Simulation summary

We ran DFT (PBEsol) on a (001)-oriented surface of orthorhombic CrB (8.7 Å film) (remark: doubtful) and found that its electronic DOS in a window of about ±0.2 eV centered on the Fermi energy is 0.969 states/eV per atom.
When an isolated sheet of GeBi2Te4 (R3m) (2 layers) is calculated with r2SCAN+SOC (remark: doubtful), the WF is 4.63 eV.
When Zn2Cd2S3Se (P3m1) is calculated with DFT (PBEsol), the computed maximum gap around the Fermi energy is 1.104 eV and the computed ε(lowest unoccupied) − ε(highest occupied) is 1.104 eV.
When a (11-20)-oriented surface of AlGaInP3 (P3m1) (4.0 Å film) is calculated with PET-OMat-S (machine-learned potential), the surface energy per unit area is 0.55 J/m^2.
When an isolated sheet of MoNbS4 (Cm) (1 layer) is calculated with revPBE (remark: doubtful: it includes the strain energy of another functional's geometry), the formation enthalpy is -0.90 eV atom⁻¹.
When GeSiCSn (P3m1) is calculated with MACE-MPA-0 (machine-learned potential), the atomic volume is 18.7 Å³/atom.
When a Zn-for-Ge substitution in VTiSiGe (Pm) (under -0.8% of biaxial strain in the (010) plane (on the ordered crystal's own axes), 1 in 6) is calculated with DFT (PBEsol), the cell length a is 2.778 Å, the lattice parameter b is 3.706 Å, the lattice constant c is 5.601 Å, the mean dopant-site bond length (CN = 12) is 2.719 Å and the volume change per atom is 0.184 %.
We ran hybrid DFT (HSE06) on a sheet of Zr2Sn2S5Se3 (remark: doubtful) and found that its E_vac − E_VBM is 6.48 eV.